Calculated properties

We ran HSE06 on Pt6PdSn in P4/mmm and found that its density of states N(E) averaged over approximately E_F ± 0.4 eV is 0.726 states/eV per atom.
When a neutral silicon vacancy defect (Vac_Si) (site 2 of 11) in Ge3Si11 in No. 8 (28-atom cell, Si-rich) is calculated with HSE06 (remark: doubtful: it includes the strain energy of another functional's geometry), the defect formation enthalpy ΔH_f is 4.42 eV.